Ti substituting for Ni at the Σ3 (112)[1-10] symmetric tilt grain boundary in CsCl-type NiAl, substituting for Ni 1.3 Å from the boundary plane, one solute atom per 0.80 nm² by DFT (r2SCAN) (remark: not checked against measurements) => impurity segregation energy with respect to a substitutional lattice site in bulk NiAl (negative if bound) -0.55 eV